Calculated properties

## Al₃PAs₂ (Imm2, orthorhombic)
PBE results
calculated density: 3.209 g/cm^3
mean distance to the closest neighbouring atom: 2.419 angstrom
lattice parameter a: 3.998 angstrom
unit-cell edge length b: 11.99 angstrom
unit cell dimension c: 5.652 angstrom
⟨d⟩ from the Al site to its 4 NNs: 2.448 angstrom

## Cd₄Sn₂SiGeO₁₂ (R-3, rhombohedral)
RPBE results
hole effective mass m_h* harmonically averaged over directions: 2.177 m0

## RuCoNiSi₆ (I4mm, tetragonal), at 6 gigapascals
PW91 results
calculated band gap E_g: 0.0 eV

## MnSbS₃ (R-3, rhombohedral), biaxial ε_∥ = -0.8%, (0001) plane
rVV10 results
calculated min. direct gap: 0.602 eV